First-principles data

We ran r²SCAN on cubic hafnium oxide (No. 225) and found that its mass density is 10.80 g/cc, its signed distance to the hull of all other phases (positive above) is 81 meV/atom and its energy of cohesion is 7.74 eV per atom. Experiment gives it a density of 10.43 g/cm³ (cubic). Experiment gives HfO2 (monoclinic, P21/c) a cohesive energy of 7.6959 eV per atom (0 K). We ran r²SCAN on LiMoO$_3$ (No. 161) and found that its calculated bandgap energy is 0.00 eV.